Simulation summary

GeSi7C2 (Cm), on the lattice of SnSi7C2; hybrid DFT (HSE06); calculated min. direct gap: 0.928 eV
monoclinic CdHgMg₄S₆ (P2/m); SCAN; calculated min. direct gap: 1.446 eV